A manganese–hydrogen defect pair (Mn_{Ga}–H_{i}) in GaN (charge +1, spin 2, about Cs symmetry, nucleus: Ga with 4 N at 1.93 to 1.95 Å, 3.32 Å from the atom with the most spin, mean of 2 alike) was studied in PBEsol on HSE06 geometries (remark: the isotropic part lacks core polarization), where its isotropic hf interaction constant a of ⁶⁹Ga equals 22.2 MHz and its ⁶⁹Ga anisotropic hyperfine parameter b (A∥ = a + 2b) equals 1.42 MHz.